surface reaction CH₃C(O)CHCHCHCH* + O* ⟶ CH₃C(O)CHCHCHC* + OH* on the Rh(211) slab
functional: optB88-vdW//rev-vdW-DF2
remark: the same calculation in rev-vdW-DF2 missed its lab check
activation barrier with respect to the separately adsorbed reactants: 0.66 eV

the reaction cyclo[CCHCHCHCHCH]* + O* → cyclo[CCCHCHCHCH]* + OH* on Ru(10-15)
functional: RPBE//rev-vdW-DF2
activation barrier with respect to the separately adsorbed reactants: 1.67 eV